Calculated properties

At the GGA-PBEsol level, Pb2HfS4 in Pbam shows an energy of formation of -0.98 eV/atom. At the GGA-PBEsol level, LaNi2Al2 in P4/nmm shows an energy of formation of -0.51 eV/atom.